## H-terminated Si(111) with one H per top-layer Si atom, etch step (*Si)3SiH + Br2(g) → (*Si)3SiBr + HBr(g) (Br2 replacing H), 1.15 nm² slab cell
r²SCAN+rVV10 results
remark: other bonds change too; the saddle covers only part of the step
Si-Br distance at the transition state (a bond that the reaction forms): 3.65 Å
H-Br distance at the transition state (a bond that the reaction forms): 3.04 Å
Br-Br distance at the transition state (a bond that the reaction breaks): 2.72 Å
Si-H distance at the transition state (a bond that the reaction breaks): 1.49 Å
lower bound on the transition state's imaginary frequency: 335 cm-1